According to HSE06, InGa4PAs4(11-20) (space group R3m) (4.0 Å film) has a CBM depth below vacuum of 3.43 eV.

At the BEEF-vdW level, the (010) surface of HgZn3Te4 (space group Cm) (10.9 Å film) shows a CBM depth below vacuum of 4.12 eV.